* hexagonal TiB2 in P6/mmm, dissolved Ir, chemical potentials bounded by the elemental phases or spontaneous vacancy formation, competing compounds not considered: PBEsol on r²SCAN geometries (remark: the same calculation in r2SCAN missed its lab check; may not be converged with the cell's size; this route is in doubt) equilibrium activation energy of diffusion by Ti vacancies, from its most stable site (Ti-rich) 10.67 eV, equilibrium activation energy of diffusion by Ti vacancies, from its most stable site (B-rich) 7.06 eV
* orthorhombic TiSi2 in Cmcm, dissolved Rh, chemical potentials bounded by the elemental phases or spontaneous vacancy formation, competing compounds not considered: optB86b-vdW on r²SCAN geometries (remark: the same calculation in r2SCAN missed its lab check) equilibrium activation energy of diffusion by Ti vacancies, from its most stable site (Ti-rich) 10.08 eV, equilibrium activation energy of diffusion by Si vacancies, from its most stable site (Ti-rich) 1.26 eV, equilibrium activation energy of diffusion by Ti vacancies, from its most stable site (Si-rich) 5.84 eV, equilibrium activation energy of diffusion by Si vacancies, from its most stable site (Si-rich) 2.11 eV